DFT (r2SCAN) run on MnFe6Ge6 in P6/mmm finished: g(E_F) = 0.40 per eV per atom
DFT (r2SCAN) run on orthorhombic Pt₂NiAl in Cmmm finished: g(E_F) = 0.56 per eV per atom
DFT (r2SCAN) run on monoclinic Mg₂RhGa₃ in C2/c finished: g(E_F) = 0.22 per eV per atom
DFT (r2SCAN) run on tetragonal Ca₂MgZn₃Ga₄ in P4̄m2 finished: g(E_F) = 0.40 per eV per atom
DFT (r2SCAN) run on rhombohedral Y₂AgZn₁₆ in R3m finished: g(E_F) = 0.27 per eV per atom
DFT (r2SCAN) run on orthorhombic BaPdPtIn₅ in Imm2 finished: g(E_F) = 0.28 per eV per atom
DFT (r2SCAN) run on orthorhombic LaPd₂Cu in Pnma finished: g(E_F) = 0.33 per eV per atom
DFT (r2SCAN) run on tetragonal Pd₅GaP in P4/mmm finished: g(E_F) = 0.12 per eV per atom
DFT (r2SCAN) run on Hf2Mo3B4 in Pnma finished: g(E_F) = 0.22 per eV per atom
DFT (r2SCAN) run on cubic LaMgCuIn in F4̄3m finished: g(E_F) = 0.41 per eV per atom
DFT (r2SCAN) run on rhombohedral TiCoGa in R3m finished: g(E_F) = 0.36 per eV per atom
DFT (r2SCAN) run on orthorhombic La₄Sn in Imma finished: g(E_F) = 1.17 per eV per atom